hybrid DFT (HSE06) predicts that Ba2 In1 P1 Pb1 in P2₁/m has a calculated energy band gap of 0.2 eV.